| Crystal | Space group | Case | Theory | Remark | Result |
|---|---|---|---|---|---|
| amorphous In-Ga-Zn-O (In:Ga:Zn = 2:1:3) | - | O atom (neighbours Ga at 1.86 Å (which has 4 O), Zn at 2.10 Å (4 O), Zn at 2.19 Å (4 O), In at 2.19 Å (5 O); 2.37 Å from the defect) at an O vacancy (charge 0; the missing O was bonded to 2 In, 1 Ga and 1 Zn; nearest metals In at 1.9 Å, In at 2.2 Å, Ga at 2.4 Å, Zn at 3.0 Å and Zn at 3.4 Å), broadening = 1 eV, energy calibrated to expt. ZnO peak | LAK with a full core hole on r2SCAN geometries | not checked against measurements; a learned potential made the glass; includes a lasting rearrangement of the glass | peak absorption cross section at the oxygen K edge (1st peak out of 3) 1.07 Mb; σ_peak (O K-edge, 2nd of 3 peaks) 0.61 Mb; O K-edge NEXAFS cross section at the 3rd of 3 maxima 0.36 Mb |
| rs-AlN with 12.5 cation% Li and 12.5 cation% Ta | - | relaxed lattice parameters and positions (zero stress), one Al36Li6Ta6N48 SQS, no configurational averaging | r2SCAN+rVV10 | not checked against measurements | a 4.115 Å |
| amorphous In-Ga-Zn oxide (In:Ga:Zn = 1:2:1) | - | O atom (bonded to 1 In, 1 Ga and 1 Zn; 3.24 Å from the defect) at an O vacancy (charge +2; the missing O was bonded to 1 In and 2 Ga; nearest metals In at 2.4 Å, Ga at 2.4 Å, Zn at 2.7 Å, Zn at 2.8 Å and Zn at 3.0 Å) | LAK on r2SCAN geometries | such values missed their lab check; a learned potential made the glass | C_Q(¹⁷O) -3.73 MHz |
| luzonite Ga3AlAs4 | - | Ag(i), ordered phase of the alloy | DD-RSH-CAM | a lower state may be missing; this method missed its lab check | max. stable charge state q 1 e |
| initially bare NiSi(010), in the setting Pnma, whose b is the shortest axis, after adsorbing 10.6 S per nm² | - | 1.13 nm² cell | rev-vdW-DF2//r2SCAN+rVV10 | a rebuilt layer, which a real surface needn't reach; the starting surface has a lower form | WF 5.51 eV; modification-induced work function change, ΔΦ 0.64 eV |
| α-Al2O3 | R-3c | C on O's site next to Si on Al's site, charge +2, spin 1/2, about C1 symmetry, nucleus: Al with 5 O at 1.84 to 1.98 Å and 1 C at 2.09 Å, 2.09 Å from the atom with the most spin | HSE | - | ²⁷Al CQ -3.52 MHz; ηQ 0.68; ∫(ρ↑ − ρ↓) dV over the atom's Voronoi cell 0.028 electrons; s-orbital spin population in the atom's PAW sphere 0.004 electrons; p contribution to the site's PAW-sphere spin magnetisation 0.010 electrons; integrated d spin density inside the atomic PAW sphere 0.007 electrons |
| single Mn_Ti substitution 2.2 Å below the (100) surface of TiN | - | - | rev-vdW-DF2 | - | Δr_max (host atoms) 0.06 Å |
| O vacancy near the HfO2/SiO2/Si0.75Ge0.25(001) interface (Si0.75Ge0.25 strained to Si) | - | 0.3 Å into the Si0.75Ge0.25 from interface 1, the upper (001) face of Si0.75Ge0.25 against SiO2, total charge 0, reaction: Si-Si + H2S → Si-SH + H-Si | HSE | one path at one site in one model; an end point may not be fully relaxed; the path dips below its end; not checked against measurements | reaction energy ΔEr (EFS − EIS) 1.46 eV |